| Formula | System | Functional | Remark | ¹⁷O quadrupole coupling C_Q (eQV_zz/h) [MHz] |
|---|---|---|---|---|
| amorphous InGaZnO4 (a-InGaZnO4) | O atom (bonded to 1 In, 2 Ga and 1 Zn; 3.66 Å from the defect) at interstitial H (charge -1; as H on metal; nearest metals Zn at 1.6 Å, Ga at 1.7 Å, Zn at 3.0 Å, Zn at 3.2 Å and Ga at 3.3 Å) | HSE06 on r²SCAN geometries | such values missed their lab check; a learned potential made the glass; usually not the lowest form at this charge | -3.29 |